- Na3Au (Fm-3m): GGA-PBE (remark: doubtful: the cell and its end members may not have kept one structure) energy of mixing from Au and Na in the Im-3m structure -194.4 meV/atom